{"compound": "Sc4GaC2Sb", "space_group": "P-6m2", "system": "(11-20) surface, 8.3 Å film", "method": "r²SCAN", "nearest-neighbor distance averaged over all atoms [Å]": 2.322, "film thickness (nucleus to nucleus) [Å]": 6.641, "smallest interatomic separation [Å]": 2.124}